At the r²SCAN+rVV10 level, tetragonal BeCN2 (space group I-4m2) shows a formation energy from the elements of -0.57 eV per atom.
According to r2SCAN, Ca2Al3Sn (space group R-3m) has a formation energy from the elements of -0.40 eV per atom.
At the r²SCAN+rVV10 level, orthorhombic SbSc3Te2 (space group Immm) shows a formation energy from the elements of -1.27 eV per atom.
At the r2SCAN level, PbTiS2 (space group R-3m) shows a formation energy from the elements of -1.19 eV per atom.
According to r2SCAN, monoclinic B2CEu2Os2 (space group C2/m) has a formation energy from the elements of -0.37 eV per atom.
According to r²SCAN+U, BaMn6O12 (space group C2/m) has a formation energy from the elements of -2.12 eV per atom.
According to r2SCAN, monoclinic CCl8Sc5 (space group C2/m) has a formation energy from the elements of -2.12 eV per atom.
At the r²SCAN+rVV10 level, Tl3NbS4 (space group I-43m) shows a formation energy from the elements of -0.77 eV per atom.
According to r2SCAN, CaPdIn2 (space group Cmcm) has a formation energy from the elements of -0.71 eV per atom.
At the optB86b-vdW level, rhombohedral In3S4 (space group R-3m) shows a formation energy from the elements of -0.58 eV per atom.
According to r²SCAN+D4, monoclinic LaO9V3 (space group P21/m) has a formation energy from the elements of -2.88 eV per atom.
According to r²SCAN+rVV10, Ag2TeS2 (space group C2/m) has a formation energy from the elements of 0.03 eV per atom.